Calculations on CuAg₂FrTe₂ (C2/m, monoclinic) with DSH yield a calculated band gap of 3.32 eV.